Calculated properties

rhombohedral Ga₇P₄As₃ (R3m, No. 160) by DFT-PBEsol -> softest optical mode frequency at q = 0 (negative if unstable) 38.75 1/cm
orthorhombic YCuC₂ (Amm2, No. 38) by DFT-PBEsol -> volume per atom 12.2 Å³ per atom